DFT results

## gas-phase reaction cyclo[C(CH3)(SiH3)CHCHCHCH] → cyclo[CH(CH3)CHCHCHCH] + SiH2
rev-vdW-DF2//ωB97M-V results
remark: the same calculation in ωB97M-V missed its lab check on main-group barriers; the saddle lies below the separated products
transition-state enthalpy relative to reactants at 298 K, one step: 240.2 kJ/mol

## gas-phase reaction AlCl2(NMe2) → AlHCl2 + MeN=CH2
PBE0-D3(BJ) results
remark: not checked against measurements; the saddle lies below the separated products
H_TS − H_reactants at 298 K, single step: 158.8 kJ/mol
ΔS^‡ for one step at 298 K, 1 bar: 4 J/(mol K)

## gas-phase reaction Hf(CH3O)(MeCp)2(CH3) + Si(NH2)4 → Hf(NHSi(NH2)3)(CH3O)(MeCp)2 + CH4, second reactant: a molecular model of an amino group; surface modeled: silicon nitride
PBE0-D3(BJ)//ωB97X-D3(BJ) results
remark: not checked against measurements
enthalpy barrier at 298 K with respect to the free reactants on the singlet potential energy surface: 69.5 kJ/mol

## gas-phase reaction MoO2Cl2 + H2 → MoO2HCl + HCl
PBE0-D3(BJ) results
remark: not checked against measurements
single-step enthalpy of the transition state relative to separated reactants at 298 K: 137.2 kJ/mol
single-step activation entropy from isolated reactants at T = 298 K, p = 1 bar: -108 J/(mol K)

## gas-phase reaction Hf(CH3O)(MeCp)2(CH3) + HOSiH2OSiH2OH → Hf(OSiH2OSiH2OH)(MeCp)2(CH3) + CH3OH, second reactant: a molecular model of a pair of neighbouring silanols; surface modeled: silica
ωB97M-V//ωB97X-D3(BJ) results
remark: not checked against measurements; a proton relay through the neighboring OH wasn't searched, and can be far lower
enthalpy barrier at 298 K with respect to the free reactants on the singlet potential energy surface: -28.1 kJ/mol

## gas-phase reaction InH2(OH) → InH + H2O
PBE0-D3(BJ) results
remark: not checked against measurements
H_TS − H_reactants at 298 K, single step: 177.9 kJ/mol
ΔS^‡ for one step at 298 K, 1 bar: 7 J/(mol K)

## gas-phase reaction TaF4(OEt) → TaF4(OH) + C2H4
PBE0-D3(BJ) results
remark: not checked against measurements
H_TS − H_reactants at 298 K, single step: 219.5 kJ/mol
ΔS^‡ for one step at 298 K, 1 bar: -3 J/(mol K)

## gas-phase reaction GeH3(tBu) → GeH4 + Me2C=CH2
CCSD(T)//PBE0-D3(BJ) results
remark: not checked against measurements
H_TS − H_reactants at 298 K, single step: 402.6 kJ/mol

## the gas-phase abstraction MoCl4 + H → MoCl3 + HCl
PBE0-D3(BJ)//ωB97X-D3(BJ) results
remark: the same calculation in ωB97M-V missed its lab check on activation energies
enthalpy of activation at 298 K relative to the separated reactants on the quartet path: -12.0 kJ/mol

## protonolysis reaction Pt(CH₂CHCH₂)₂(g) + CH₃OH(g) → Pt(CH₂CHCH₂)(CH₃O)(g) + CH₃CHCH₂(g)
PW6B95-D3(BJ)//ωB97X-D3(BJ) results
remark: the same calculation in ωB97M-V missed its lab check on activation energies; the saddle lies below the separated products
enthalpy barrier at 298 K with respect to the free reactants on the singlet potential energy surface: 65.4 kJ/mol

## the gas-phase reaction Ni(CH2CHCH2)Cp → NiHCp + CH2CCH2
r²SCAN+rVV10//PBE0-D3(BJ) results
remark: the same calculation in ωB97M-V missed its lab check on main-group barriers; the saddle lies below the separated products; a bond opens before this saddle, over an unknown barrier; the products need a change of spin
transition-state enthalpy relative to reactants at 298 K, one step: 130.7 kJ/mol

## gas-phase silylation SiH(N(CH3)2)3 + SiH4 → CH3N(CH3)Si(N(CH3)2)(SiH3)N(CH3)CH3 + H2
PBE0-D3(BJ)//ωB97X-D3(BJ) results
remark: not checked against measurements
enthalpy barrier at 298 K with respect to the free reactants on the singlet potential energy surface: 252.6 kJ/mol

## the gas-phase reaction InMe3 + H2S → InMe2(SH) + CH4
ωB97M(2)//PBE0-D3(BJ) results
remark: not checked against measurements; the barrier from the reactants' complex may be much higher
single-step enthalpy of the transition state relative to separated reactants at 298 K: 43.3 kJ/mol

## gas-phase insertion Si(CH3)3(N(CH3)2) + SiCl2 → CH3N(CH3)Si(CH3)2SiCl2CH3
PBE0-D3(BJ)//ωB97X-D3(BJ) results
remark: the same calculation in ωB97M-V missed its lab check on activation energies
enthalpy barrier at 298 K with respect to the free reactants on the singlet potential energy surface: 62.8 kJ/mol

## gas-phase reaction Al(CH3)ClF → AlF + CH3Cl
r²SCAN+rVV10//PBE0-D3(BJ) results
remark: the same calculation in ωB97M-V missed its lab check on main-group barriers; a bond opens before this saddle, over an unknown barrier
transition-state enthalpy relative to reactants at 298 K, one step: 413.9 kJ/mol

## gas-phase reaction Ru(CH2CHCH2)2(cod) → Ru(cyclo[CH2CH2CHCHCH2CHCHCH])(CH2CHCH2) + CH3CHCH2, cod: 1,5-cyclooctadiene
rev-vdW-DF2//PBE0-D3(BJ) results
remark: the same calculation in ωB97M-V missed its lab check on main-group barriers
transition-state enthalpy relative to reactants at 298 K, one step: 231.8 kJ/mol

## the gas-phase reaction SeH(CF3) → Se + CHF3
ωB97M-V results
remark: not checked against measurements; the products need a change of spin
H_TS − H_reactants at 298 K, single step: 259.8 kJ/mol
one-step free-energy barrier, ΔG‡, at T = 298 K and p = 1 bar: 261 kJ/mol
one-step free-energy barrier, ΔG‡, at T = 500 K and p = 1 bar: 262 kJ/mol
one-step free-energy barrier, ΔG‡, at T = 700 K and p = 1 bar: 264 kJ/mol
ΔS^‡ for one step at 298 K, 1 bar: -3 J/(mol K)

## gas-phase reaction between GeCl₄ and SiF₂ yielding the insertion product GeCl₃SiClF₂
CCSD(T)//ωB97X-D3(BJ) results
remark: the same calculation in ωB97M-V missed its lab check on activation energies; its basis overbinds saddles with such heavy atoms, so the barrier is probably too low
enthalpy barrier at 298 K with respect to the free reactants on the singlet potential energy surface: 58.8 kJ/mol

## abstraction reaction SnCl₄ + H → SnCl₃ + HCl in the gas phase
PBE0-D3(BJ)//ωB97X-D3(BJ) results
remark: the same calculation in ωB97M-V missed its lab check on activation energies
enthalpy of the doublet transition state relative to the separated reactants at 298 K: 12.2 kJ/mol

## abstraction reaction SiCl(CH₃)₃ + H → SiCl(CH₂)(CH₃)₂ + H₂ in the gas phase
PBE0-D3(BJ)//ωB97X-D3(BJ) results
remark: the same calculation in ωB97M-V missed its lab check on activation energies
enthalpy of the doublet transition state relative to the separated reactants at 298 K: 26.1 kJ/mol

## gas-phase reaction PH2(OEt) → PH3 + MeCHO
r²SCAN-D4//PBE0-D3(BJ) results
remark: not checked against measurements
H_TS − H_reactants at 298 K, single step: 304.7 kJ/mol

## the gas-phase protolysis SiHCl3 + CH3CH(CH3)OH → SiHCl2OCH(CH3)2 + HCl
PW6B95-D3(BJ)//ωB97X-D3(BJ) results
remark: the same calculation in ωB97M-V missed its lab check on activation energies
enthalpy barrier at 298 K with respect to the free reactants on the singlet potential energy surface: 39.1 kJ/mol

## gas-phase reaction ZnF2 + NH3 → ZnF(NH2) + HF
ωB97M(2)//PBE0-D3(BJ) results
remark: not checked against measurements; the saddle lies below the separated products; the reactants first form a complex; the barrier from the reactants' complex may be much higher
single-step enthalpy of the transition state relative to separated reactants at 298 K: -8.5 kJ/mol

## gas-phase silylation Cu(iPr-amd) + Si2H6 → Cu(SiH3) + SiH3N(C(CH3)(NCH(CH3)2))(CH(CH3)2), iPr-amd: N,N'-diisopropylacetamidinate
r²SCAN-D4//ωB97X-D3(BJ) results
remark: not checked against measurements; the saddle lies below the separated products
enthalpy barrier at 298 K with respect to the free reactants on the singlet potential energy surface: -78.3 kJ/mol